Compound; Symmetry; Theory; Lowest Γ-point optical phonon frequency across both magnetic orders [cm⁻¹]; Zone-center phonon frequency shift due to spin-phonon coupling [cm⁻¹]
BaY2NiO5; Immm; r²SCAN+U; 43; 63
BaNiF₅; C2/m; r²SCAN+U; 97; 17
alpha-diiron trioxide; R3̄c; r²SCAN+U; 174; 38